DFT results

r2SCAN+rVV10 run on orthorhombic Sb2S3(100), top layer S, then Sb finished: direction-averaged surface stress (tensile positive) = 0.1 N/m
DFT-r2SCAN run on calcium gold silicide (CaAu4Si2) (space group Cmmm, orthorhombic), (010)-oriented surface, top layer 2 Au, then Si finished: direction-averaged surface stress (tensile positive) = -1.8 N/m
DFT-r2SCAN run on vanadium carbide (V2C) (space group Pnma, orthorhombic), (001)-oriented surface, top layer V, then a half layer of V and C finished: direction-averaged surface stress (tensile positive) = 1.2 N/m
DFT-r2SCAN run on SrAu2Ga2 intermetallic (space group P4/nmm, tetragonal), (100)-oriented surface, top layer SrAu2Ga2, then SrAu2Ga2 finished: direction-averaged surface stress (tensile positive) = 0.9 N/m
DFT-r2SCAN run on ordered MgSe0.5S0.5(10-17) (space group R-3m, rhombohedral), top layer a half layer of S, then Mg finished: direction-averaged surface stress (tensile positive) = 0.7 N/m
r2SCAN+rVV10 run on ordered In0.5Al0.5Cl2(210) (space group Pnma, orthorhombic), top layer Cl, then Cl and Cl finished: direction-averaged surface stress (tensile positive) = 0.1 N/m
r2SCAN+rVV10 run on Ga2Se5 (space group C2/m), (10-1) surface, ending in half a plane of Se over Se and Se finished: direction-averaged surface stress (tensile positive) = 0.0 N/m
r2SCAN+rVV10 run on rock-salt PbTe(111) (space group Fm-3m, cubic), top layer a half layer of Pb, then Te finished: direction-averaged surface stress (tensile positive) = 0.3 N/m